First-principles data

1. amorphous In-Ga-O with In:Ga = 2:1, In atom (bonded to 5 O; to 6 O without the defect; 2.31 Å from the defect) at an O vacancy (charge +2; the missing O was bonded to 2 In and 1 Ga; nearest metals Ga at 2.0 Å, In at 2.3 Å, In at 2.5 Å, Ga at 2.7 Å and In at 3.0 Å): r²SCAN (remark: such values missed their lab check, which had only other elements; a learned potential made the glass; the sign means little, as η is near 1) quadrupole coupling C_Q of ¹¹⁵In 196 MHz, field-gradient asymmetry η 0.94
2. gaseous Hf(CH3)2I2: ωB97X-D3(BJ) dipole moment 1.49 D
3. monoclinic zirconia (space group P21/c), vanadium dopant on a Zr site, total spin moment of 2 μB in the -1 charge state and 3 μB in the -2 charge state: HSE mass-weighted displacement ΔQ between the charge states (-1/-2) 2.13 amu^½ Å, largest displacement of an atom between the charge states (-1/-2) 0.23 Å
4. Hf in place of one Co atom in the top plane of the Co/Si-terminated CoSi2(110) surface, Hf relaxes off the site: RPBE on rescaled rev-vdW-DF2 geometries (remark: the same calculation in rev-vdW-DF2 missed its lab check on pure metals) substitution energy (Hf taken from solid Hf, Co returned to ferromagnetic solid Co) 0.47 eV, segregation energy (from the like site 3.8 Å deep, negative if this site is favored) -1.72 eV
5. atomic N adsorbed on GaAs(100)-(2×2), ending in As dimers with one H each, 0.78 adsorbates per nm²: r²SCAN+rVV10 (remark: at best metastable, as a reacted form is lower in r2SCAN+rVV10; a bond of the surface opens) deformation energy of the surface 1.95 eV, interaction energy of the deformed adsorbate and surface -5.69 eV, nonlocal dispersion term of the adsorption energy -0.07 eV, zero-point energy change on adsorption 0.10 eV, highest harmonic wavenumber of the adsorbate 710 cm-1
6. gaseous Fe(C16H28P)2 (C16H28P has SMILES CCCc1[p-]c(CCC)c(CCC)c1CCC), from the crystal with space group P21/c, 4 formula units per primitive cell, an ordered model of a disordered crystal: rev-vdW-DF2 dipole moment 0.17 D, mean Fe-P bond length 2.293 Å, mean Fe-C bond length 2.068 Å
7. tantalum trialuminide (space group I4/mmm), D022, (001)[010] shear superimposed on a fixed hydrostatic tension of 2 GPa, all other stress components relaxed, stress and strain taken as increments from the hydrostatic state: r²SCAN (remark: past the first instability in r2SCAN) strain normal to the plane (at 21% shear strain) 3.6 %, strain normal to the plane (at 24.5% shear strain) 4.6 %, strain normal to the plane (at 28% shear strain) 5.9 %, strain normal to the plane (at 29.7% shear strain) 6.4 %, strain normal to the plane (at 31.5% shear strain) 7.0 %, strain normal to the plane (at 33.2% shear strain) 7.6 %
8. HfB2 (space group P6/mmm), interstitial Cl, most stable site, Cl next to 2 B: r²SCAN vibrational energy ħω of Cl in the fixed host (lowest of three modes) 60 meV, vibrational energy ħω of Cl in the fixed host (middle of three modes) 67 meV, vibrational energy ħω of Cl in the fixed host (highest of three modes) 76 meV
9. clean (10-10) surface of AlN, C atom (in C2H8NSi; bonded to 3 H and N; one of 2 alike) of reacted SiH3(NMe2) (split into C2H8NSi (on Al and N) and H (on Al)), adsorbate coverage of 1.08 per nm²: HSE06 ΔSCF on r²SCAN+rVV10 geometries (remark: not checked against measurements; other products may be lower) core-level C 1s binding-energy shift (relative to C bonded to 3 H and N in gaseous SiH3(NMe2)) -0.28 eV
10. amorphous mixed oxide of indium, gallium and zinc in the atomic proportions 1:2:1, O atom (bonded to 1 In and 2 Ga; 3.68 Å from the defect) at an O vacancy with one H 2.4 Å away (charge -1; as H on metal; the missing O was bonded to 3 Ga; the metals nearest to the vacant site are Ga at 1.4 Å, Zn at 2.0 Å, Ga at 2.3 Å, Zn at 3.0 Å and Ga at 3.2 Å): LAK on r²SCAN geometries (remark: such values missed their lab check; a learned potential made the glass; metals trap two of the electrons, and in HSE06 such forms are almost never as stable as charge +1) quadrupole coupling C_Q of ¹⁷O 5.30 MHz
11. gaseous C16H41N3Si3 (SMILES CC(C)N=C(N(C(C)C)[Si](C)(C)C)N([Si](C)(C)C)[Si](C)(C)C), from the P-1 structure with 2 formula units per primitive unit cell: rev-vdW-DF2 lowest harmonic wavenumber 29 cm-1
12. reaction Co(iPr-amd)2* → Co(CH3CH(CH2)NC(CH3)NCH(CH3)CH3)(iPr-amd)* + H* on Co/Si-terminated CoSi(100) precovered with 2.6 CH3 per nm², 1.56 nm² cell, iPr-amd: N,N'-diisopropylacetamidinate: RPBE//rev-vdW-DF2 (remark: may be bound too weakly, as this method favours another spin) energy of the transition state relative to the gas-phase reactant 2.44 eV
13. B1 lead selenide, C_Pb: HSE (remark: a further charge may be stable; this method missed its lab check) highest stable charge 2 e
14. amorphous SiO2 (4.1 OH/nm²), etch step (*O)3Si(OH) + HF(g) + NH3(g) → (*O)2SiF(OH) + *OH + NH3(g) (HF breaking the Si-O back bond, with NH3 as the proton's relay), Si site with initial Si–O bond lengths of 1.60, 1.63, 1.64 and 1.64 Å, cell area 1.45 nm²: HSE06-D3(BJ)//r²SCAN+rVV10 (remark: not checked against measurements; a proton is already shared or passed in the adsorbed state; one patch of a glass that a learned potential made; one site of one small amorphous model; the surface is metastable, as it has a lower form) co-adsorption energy of both molecules before reaction (negative if bound) -1.76 eV
15. Si-O bond breaking by acid hydrolysis (H3O⁺, aqueous) in the Si(OH)F2-OSiH3 cluster model of SiO2, no added explicit waters, c(etchant) = 1 mol dm⁻³, via an associative pathway: DLPNO-CCSD(T)/CBS//B3LYP-D4 plus ωB97M-V/SMD solvation (remark: this method missed its lab check; the change with temperature is unreliable; with so few waters the barrier may be far off) log10 of the Eyring rate per bond in s⁻¹ (80 °C, 1 mol/L of etchant) -2.9, log10 of the Eyring rate per bond in s⁻¹ (160 °C, 1 mol/L of etchant) -1.1
16. surface reaction N2H4(ads) → 2 NH2(ads) on Mo(321) with CO preadsorbed at a coverage of 9.0 nm⁻², surface cell area 1.11 nm²: harmonic transition-state theory on RPBE//rev-vdW-DF2 (remark: the layer rearranges into a lower form than its reference; the layer has a lower arrangement that the search missed; counts from the reactant's rearranged layer; the search may have missed a lower arrangement of the layer) log10 of the forward rate constant in s⁻¹ (200 °C) 10.1, log10 of the forward rate constant in s⁻¹ (300 °C) 10.7, log10 of the forward rate constant in s⁻¹ (400 °C) 11.2
17. barium-doped tetragonal Hf0.5Zr0.5O2 (space group P42/nmc) with Ba on 6.25% of its cation sites and compensating vacancies on 3.12% of its O sites, in-plane cell vectors of the polar phase's (001) plane scaled by -2% biaxial strain, own orientation of lowest energy, one special quasi-random Hf15Zr15Ba2O62 cell: r²SCAN+rVV10 (remark: this method missed its lab check; the tetragonal cell is distorted, and is tetragonal only on average) energy relative to the polar Pca21 film 3.9 meV per formula unit
18. 4H-silicon carbide (space group P63mc), Fe_Si, at a hexagonal (h) Si lattice site, total spin moment 3 μB in the +1 charge state and 4 μB in the 0 charge state: HISS (remark: the spin is unsure; this method missed its lab check) transition level above valence band (+1/0) 0.53 eV, transition level below conduction band (+1/0) 3.15 eV
19. MgCl2(10-14) surface, ligand transfer Cl* + CH3COOH → CH3COO* + HCl, which hands CH3COO to a top Mg atom (originally bonded to 5 Cl), 1.56 nm² surface cell: transition-state theory on HSE06-D3(BJ)//r²SCAN+rVV10 (remark: r2SCAN+rVV10 missed its lab check on barriers; the products lie above the transition state) log10 of the rate of crossing the barrier in s⁻¹ (from the gas at 1 Torr, per free site, 250 °C) 3.5, log10 of the rate of crossing the barrier in s⁻¹ (from the gas at 1 Torr, per free site, 350 °C) 3.1, log10 of the rate constant of crossing the barrier in s⁻¹ (from the adsorbed state, 150 °C) 3.5, log10 of the rate constant of crossing the barrier in s⁻¹ (from the adsorbed state, 250 °C) 5.3, log10 of the rate constant of crossing the barrier in s⁻¹ (from the adsorbed state, 350 °C) 6.5
20. amorphous-phase Al3O3N, reaction Al-N + NH3 → Al-NH2 + H-N of one molecule with one Al-N bond, local environment of one typical 1.91 Å bond: 1 O and 3 N around the attacked Al, 4 Al around the leaving N, whose remaining bonds make 87°, 113° and 114° with that bond: r²SCAN on r²SCAN+rVV10 geometries (remark: barely checked against measurements; a learned potential made the glass; other bonds change too; probably about 0.2 eV too low, to judge by coupled cluster on molecules; the search is unsure in glasses with a metal; the attacked bond doesn't fully break) transition-state energy (relative to the free gas and the empty glass) 3.66 eV
21. V_O–H complex near the interface of Al2O3 with In-terminated InP(001), 0.1 Å into the amorphous Al2O3 from interface 1, the upper cation-terminated (001) face of InP against Al2O3: TASK (remark: one site in one model; shallow levels aren't counted; the passivant doesn't stay bonded at the defect; a nearby site is lower; a lower state of another sort isn't counted; includes a wider rearrangement of the stack) stable charge with the Fermi level at the VBM of InP 3 e, stable charge with the Fermi level at the CBM of InP -1 e
22. parallel bilayer of GaSe-type AlTe sliding from AbbA BccB to AbbA CaaC stacking, stacking sequence read from the bottom up, capital letters denote anions: DFT-LDA (remark: the same calculation in r2SCAN+rVV10 missed its lab check) width of a shear domain wall (Frenkel-Kontorova model) 3.84 nm
23. Ti substituting for Al at the Σ5 (210)[001] symmetric tilt grain boundary in NiAl with the CsCl structure, solute coverage of one atom per 0.73 nm²: RPBE (remark: not checked against measurements) segregation energy from a substitutional site in bulk NiAl (negative if bound) (most stable site) -0.56 eV
24. amorphous In-Ga-O with In:Ga = 1:5, O atom (bonded to 3 Ga at 1.86 to 1.96 Å) (the higher in coupling of 2 such), defect-free, melt-quenched sample 7: LAK on r²SCAN geometries (remark: such values missed their lab check; a learned potential made the glass) quadrupole coupling C_Q of ¹⁷O 6.08 MHz
25. zinc-blende InP (space group F-43m), N on P's site next to a vacancy of In, charge -3, C3v symmetry, local vibrational mode: the 2nd highest of 2, in a phonon gap: r²SCAN (remark: its lab check passed, but had no case like this; less sure, as it changed much with one k-point) harmonic wavenumber 226 cm-1, harmonic wavenumber (¹⁵N in place of ¹⁴N at the defect's N) 222 cm-1
26. amorphous CaMgSi2O6, reaction Mg-O + NH3 → Mg-NH2 + H-O of one molecule with one Mg-O bond, at one 2.1 Å bond picked for a low transition state, with the attacked Mg bonded to 5 O, and the leaving O to 1 Si, 2 Mg and 1 Ca at angles of 94°, 96° and 163° to the bond: r²SCAN on r²SCAN+rVV10 geometries (remark: the same calculation in r2SCAN+rVV10 missed its lab check on reaction energies; a learned potential made the glass; other bonds change too; the search is unsure in glasses with a metal) reaction energy (from the free gas and the empty glass, negative if favourable) 0.69 eV
27. LaF3(0001), ligand transfer F* + Al(CH3)3 → CH3* + AlF(CH3)2, which hands CH3 to a top La atom (originally bonded to 9 F; already with 1 CH3 in place of as many F), 1.33 nm² cell: ωB97M-V//r²SCAN+rVV10 (remark: not checked against measurements; the ligand ends on another atom) reaction energy (from the separated reactants to the separated products) 0.80 eV, desorption energy of the gaseous product 0.98 eV
28. one Ga atom on free-standing monolayer 1H-WSe2 with two neighbouring empty Se columns: rev-vdW-DF2 on r²SCAN+rVV10 geometries (remark: the same calculation in r2SCAN+rVV10 missed its lab check) binding energy (at its deepest site, against the free atom, positive if bound) 2.21 eV, energy relative to the free atom (at the transition state for passing through) -1.42 eV, energy relative to an adatom on the pristine sheet (at its deepest site) -1.25 eV, energy relative to an adatom on the pristine sheet (at the transition state for passing through) -0.46 eV
29. F absorbed interstitially just under the (111) surface of Pd, weakest-bound F at 10.1 atoms/nm² (6/cell), most stable site at 2.15–4.3 Å depth, others still adsorbed: RPBE on rescaled rev-vdW-DF2 geometries (remark: the same calculation in rev-vdW-DF2 missed its lab check on pure metals; metastable, as a structure with a displaced host atom lies over 1 eV lower; reference state: metastable, as a structure with a displaced host atom lies lower) energy relative to F on the surface 2.10 eV
30. missing nitrogen atom near the interface of Al0.5Ga0.5N coherently grown on GaN(0001), 6.0 Å inside Al0.5Ga0.5N, measured from interface 1 with the Ga-polar (0001) face of GaN, bonded to 2 Al and 2 Ga: HISS (remark: one site in one model; the same calculation in HSE06 missed its lab check) effective correlation energy U (charge +2) -0.15 eV, effective correlation energy U (charge +1) 2.82 eV, effective correlation energy U (charge 0) 0.31 eV
31. amorphous In-Ga oxide (In:Ga = 1:1), In atom (bonded to 6 O; 3.03 Å from the defect) at an O vacancy holding two H (charge +2; as one H on metal and a hydroxyl; the missing O was bonded to 2 In and 1 Ga; nearest metals Ga at 1.8 Å, In at 2.3 Å, In at 2.9 Å, In at 3.7 Å and Ga at 3.7 Å): HSE06 on r²SCAN geometries (remark: such values missed their lab check, which had only other elements; a learned potential made the glass) quadrupole coupling C_Q of ¹¹⁵In 176 MHz
32. amorphous-phase Zr2Al2O7, one Ne atom, at one cell's bottleneck, in a ring of 4 Al, 1 Zr and 5 O atoms, centred 0.91 Å from the nearest atom of the undisturbed glass, closest contact Ne to O 2.24 Å: r²SCAN+rVV10 (remark: not checked against measurements; a learned potential made the glass; bonds of the glass change) barrier to permeation (highest point of the easiest path through the glass, relative to the free gas) 3.19 eV, barrier to diffusion (highest point of the easiest path through the glass, relative to the lowest site) 3.07 eV, zero-point correction to the barrier to permeation 0.05 eV